When a 6-layer stack of BN in Ab Ca Ab Ca Ab Bc stacking (sites labeled bottom to top, uppercase for anions and lowercase for cations) is calculated with rev-vdW-DF2 (remark: not checked against measurements; this method probably binds layers somewhat too strongly), the E_b per interface is 21.43 meV/Å².